Calculated properties

formula  space group  system  method  remark  result
MgZn2S3  P31m  Cl substituting for S (next to 4 Zn), 1 in 18  WC  doubtful  net magnetic moment of the simulation cell (spin only) 0.474 Bohr magnetons; highest spin magnetic moment among all atomic sites 0.044 Bohr magnetons
(11-20)-oriented MgYAu2Zn2 surface  P-3m1, #164  8.9 Å film  HSE06  -  work function 4.1 eV
Cu2ZnBr4  I-42m, #121  -  HSEsol  -  calculated direct band gap 2.714 eV
Ta2MoAlN2  P4/nmm, #129  neutral antisite Mo on the Ta sublattice (site 1 of 2), 48-atom cell  r²SCAN+D3(BJ)-ATM+SOC  -  average DOS within approximately ±0.4 eV of the Fermi level 0.306 states/eV per atom
Y2AgNi3Ge4  C222, #21  La substituting for Y, 1 in 6  r2SCAN  -  average DOS within approximately ±0.4 eV of the Fermi level 0.462 states/eV per atom
ZrMo3S8  P-6m2, #187  -  GFN1-xTB (tight binding)  -  average DOS within approximately ±0.4 eV of the Fermi level 0.085 states/eV per atom
(11-20)-oriented YScCSe surface  R3m, #160  7.1 Å film  GW (G₀W₀@r²SCAN)  -  calculated bandgap 2.1 eV
(110)-oriented ScHfIrCu surface  F-43m, #216  4.5 Å film  SevenNet-0 (machine-learned potential)  -  E_surf 1.2 J/m²
La6Co2N  C2/m  -  HSE06  -  average DOS within approximately ±0.2 eV of the Fermi level 0.676 states/eV per atom
Zr6RhBi2  P-62m, #189  Pb substituting for Bi, 1 in 6  TM  -  average DOS within approximately ±0.4 eV of the Fermi level 0.899 states/eV per atom
skippenite (Bi2Se2Te)  R-3m  Mo substituting for Bi, 1 in 14  LDA  -  net magnetic moment of the simulation cell (spin only) 3.001 Bohr magnetons; highest spin magnetic moment among all atomic sites 2.113 Bohr magnetons
In2PSb  Pm, #6  neutral In-site vacancy (site 5 of 6), 24-atom cell, from the pure elements  HSE06  doubtful: it includes the strain energy of another functional's geometry  formation energy E_f 3.3 eV
YPd6Ga4  P-6m2, #187  Zn substituting for Ga (9-fold site), 1 in 12  r²SCAN+SOC  doubtful: it includes the strain energy of another functional's geometry  substitution energy E_sub 0.6 eV
(010)-oriented Ag5Al surface  Cmmm, #65  18.1 Å film  HSE06  -  work function 4.1 eV
Ruddlesden–Popper Sr3Ti2O7  I4/mmm, #139  Re substituting for Sr (9-fold site), 1 in 12  HSE06  -  substitution energy E_sub 8.1 eV
AuSn2Sb  R-3m  (11-20) surface, 8.4 Å film  r2SCAN  -  E_surf 0.5 J/m²